DFT results

tetragonal La2TiPd3Sb4 (P-4m2) by r2SCAN → orbital-resolved DOS at E_F for La 5d (eV⁻¹ per La atom) 0.55, orbital-resolved DOS at E_F for La 4f (eV⁻¹ per La atom) 0.087, orbital-resolved DOS at E_F for Ti 3d (eV⁻¹ per Ti atom) 0.86, orbital-resolved DOS at E_F for Pd 4d (eV⁻¹ per Pd atom) 0.16, orbital-resolved DOS at E_F for Sb 5s (eV⁻¹ per Sb atom) 0.036, orbital-resolved DOS at E_F for Sb 5p (eV⁻¹ per Sb atom) 0.19
tetragonal BaSmFe2O5 (P4/mmm) by r²SCAN+U shifted to the HSE06 gap → n_⊥c (λ = 589 nm) 2.35, n_c(589 nm) 0.88
BaPt2S4 (P21/m) by r2SCAN → average Ba Bader charge 1.53 e, average Pt Bader charge 0.21 e, average S Bader charge -0.49 e
cubic MoMnRhGe (F-43m) by r²SCAN+SOC → spin magnetization 0.44 T
monoclinic Zr2ZnGa (P21/m) by r2SCAN → shortest Zn–Ga bond length 2.56 Å, shortest Zr–Zn bond length 2.82 Å
orthorhombic CaAg2In4 (Pnma) by r2SCAN → E_form -0.28 eV/atom
L12-ordered CoNi3 by r2SCAN → per-atom electron population of the occupied Co(3d) states 7.7, cobalt 3d band centre (filled states only, Fermi level at zero) -2.77 eV, per-atom electron population of the occupied Ni(3d) states 8.8, nickel 3d band centre (filled states only, Fermi level at zero) -2.49 eV
orthorhombic LiSrLa3FeO8 (Amm2) by r²SCAN+U → mean atomic volume 13.1 Å³ per atom